transition-state theory on rev-vdW-DF2//r2SCAN+rVV10 run on H/Si(001)-(2×1) with unrebonded SB-type steps, reaction GeH2(g) + H* → GeH3* (insertion in a surface bond) at a surface Si atom at a step's edge, 4.73 nm² surface cell (remark: not checked against measurements) finished: log10 r (r in s⁻¹ per free site), from the gas phase at 1 Torr and 800 °C = 4.4, log10 r (r in s⁻¹ per free site), from the gas phase at 1 Torr and 1000 °C = 4.1, log10 of the surface reaction rate constant in s⁻¹, starting from the adsorbed state, at 400 °C = 10.2, log10 of the surface reaction rate constant in s⁻¹, starting from the adsorbed state, at 600 °C = 10.7, log10 of the surface reaction rate constant in s⁻¹, starting from the adsorbed state, at 800 °C = 11.0, log10 of the surface reaction rate constant in s⁻¹, starting from the adsorbed state, at 1000 °C = 11.2
transition-state theory on HSE06-D3(BJ)//r2SCAN+rVV10 run on α-cristobalite SiO2(101) terminated by 4.9 non-geminal single silanol groups per nm², reaction O-Hf(NEtMe)2(OH)* + H2O → O-Hf(NEtMe)(OH)2* + HNEtMe (co-reactant's ligand exchange; following O-H* + Hf(NEtMe)4 → O-Hf(NEtMe)3* + HNEtMe and then O-Hf(NEtMe)3* + H2O → O-Hf(NEtMe)2(OH)* + HNEtMe; the grafted Hf is bonded to one O and one OH of the surface), 1.63 nm² surface cell (remark: r2SCAN+rVV10 missed its lab check on barriers; a lower path may exist) finished: log10 r (r in s⁻¹ per free site), from the gas phase at 1 Torr and 100 °C = 4.2, log10 r (r in s⁻¹ per free site), from the gas phase at 1 Torr and 200 °C = 3.6, log10 r (r in s⁻¹ per free site), from the gas phase at 1 Torr and 300 °C = 3.2, log10 r (r in s⁻¹ per free site), from the gas phase at 1 Torr and 400 °C = 2.9, log10 of the surface reaction rate constant in s⁻¹, starting from the adsorbed state, at 100 °C = 4.9, log10 of the surface reaction rate constant in s⁻¹, starting from the adsorbed state, at 200 °C = 6.4